{"formula": "monoclinic zirconia", "case": "substitutional indium on the zirconium site (In_Zr), charge -1, no free-carrier scattering, 1e20 defects/cm³, axes a < b < c", "xc": "HSE06 (partly with r2SCAN force constants) + T-matrix and Boltzmann transport", "remark": "the same calculation in r2SCAN missed its lab check on dopants that give free carriers; the defect's scattering is probably a little low; the host's anharmonic force constants fit less well than usual", "lattice thermal conductivity along the b axis at 300 K [W m-1 K-1]": 10.9}
{"formula": "3C-silicon carbide", "case": "substitutional lithium on the silicon site (Li_Si), charge -1, 2 unpaired electrons, no free-carrier scattering, 1e20 defects/cm³", "xc": "r2SCAN + T-matrix and Boltzmann transport", "remark": "this method missed its lab check on dopants that give free carriers; leaves out scattering by the defect's spin or reorientation; may not be converged in the phonon mesh; rough, as its electronic state depends on the k-points", "lattice thermal conductivity at 300 K with defect scattering from the mass difference only [W m-1 K-1]": 412}